{"compound": "Ga5Al3P2As6", "space_group": "Pm", "system": "neutral P vacancy (next to 2 Al and 2 Ga), 32-atom cell", "method": "DFT-r2SCAN", "mean outward NN displacement Δr around the defect [Å]": -0.118, "displacement d_max of the most displaced host atom [Å]": 0.404}
{"compound": "Ca2Sb2O7", "space_group": "Fd-3m", "system": "neutral Sb vacancy, 44-atom cell", "method": "DFT-r2SCAN", "mean outward NN displacement Δr around the defect [Å]": 0.170, "displacement d_max of the most displaced host atom [Å]": 0.213}
{"compound": "HfTa3C2As2", "space_group": "P3m1, trigonal", "system": "V_C (q = 0) center (next to 6 Ta), 32-atom host supercell", "method": "DFT-r2SCAN", "mean outward NN displacement Δr around the defect [Å]": -0.012, "displacement d_max of the most displaced host atom [Å]": 0.053}
{"compound": "SrAgSi", "space_group": "I-4m2", "system": "neutral Sr vacancy (next to 8 Ag and 4 Si), 30-atom cell", "method": "DFT-r2SCAN", "mean outward NN displacement Δr around the defect [Å]": 0.051, "displacement d_max of the most displaced host atom [Å]": 0.134}
{"compound": "CeNiB4", "space_group": "I4/mmm, tetragonal", "system": "V_B (q = 0) center (4-fold site), 24-atom host supercell", "method": "DFT-r2SCAN", "mean outward NN displacement Δr around the defect [Å]": 0.045, "displacement d_max of the most displaced host atom [Å]": 0.118}
{"compound": "BaNi3Ge2", "space_group": "P63/mmc, hexagonal", "system": "V_Ni (q = 0) center (12-fold site), 36-atom host supercell", "method": "DFT-r2SCAN", "mean outward NN displacement Δr around the defect [Å]": -0.011, "displacement d_max of the most displaced host atom [Å]": 0.205}
{"compound": "AgTaCl6", "space_group": "R-3, rhombohedral", "system": "V_Ag (q = 0) center, 32-atom host supercell", "method": "DFT-r2SCAN", "mean outward NN displacement Δr around the defect [Å]": -0.028, "displacement d_max of the most displaced host atom [Å]": 0.100}
{"compound": "SnGe11Si4", "space_group": "P1, triclinic", "system": "V_Ge (q = 0) center (site 11 of 11), 32-atom host supercell", "method": "DFT-PBEsol", "mean outward NN displacement Δr around the defect [Å]": -0.215, "displacement d_max of the most displaced host atom [Å]": 0.553}